[B3LYP-D4/C-PCM] the second transition state in the aqueous oxidation of the Ge-Si bond of GeH2(SiH3)-SiH3 (a cluster model of SiGe) by H2O2, 2 further explicit waters, etchant at 1 mol/L, multistep oxidation; at this point: Ge-O forms, Ge-Si breaks, O-O breaks and H transfer: Ge-Si distance (bond to the leaving group) = 2.504 Å, magnitude of the imaginary frequency = 501 cm-1, Ge-O distance (forming bond) = 2.658 Å, angle between the forming bond and the bond to the leaving group = 41 degrees
[B3LYP-D4/C-PCM] second transition state in the aqueous oxidation of the Ge-Si bond of Ge(SiH3)3-SiH3 (a cluster model of SiGe) by H2O2 with NH3, 3 further explicit waters, etchant at 1 mol/L, its parts already together, multistep oxidation; at this point: Ge-Si breaks: Ge-Si distance (bond to the leaving group) = 3.154 Å, magnitude of the imaginary frequency = 35 cm-1
[B3LYP-D4/C-PCM] the first transition state in the aqueous oxidation of the Ge-Si bond of GeH2(OH)-SiH3 (a cluster model of SiGe) by H2SO5, 3 further explicit waters, etchant at 1 mol/L, its parts already together, multistep oxidation; at this point: Si-O forms and 2 H transfers: Ge-Si distance (bond to the leaving group) = 2.386 Å, magnitude of the imaginary frequency = 560 cm-1
[B3LYP-D4/C-PCM] first intermediate in the aqueous oxidation of the Ge-Si bond of GeH(OH)2-SiH3 (a cluster model of SiGe) by H2O2, 3 further explicit waters, etchant at 1 mol/L, multistep oxidation; at this point: with the bond whole: Ge-Si distance (bond to the leaving group) = 2.740 Å